Task: estimate the r²SCAN+D3(BJ) result for sulfur at the tellurium position in orthorhombic silicon monotelluride (SiTe) in Cmc2$_{1}$ (x_S = 4.17%).
Answer: cell length a 3.816 angstrom, unit-cell parameter b 14.70 angstrom, lattice parameter c 4.055 angstrom, average distance from the dopant site to its 2 nearest neighbors 2.187 angstrom and ΔV/V (per-atom volumes) -0.757 %

Task: estimate the HSE12 result for the (010) surface of Ba2GeNAs in P21/m (8.4 Å film).
Answer: EA 2.12 eV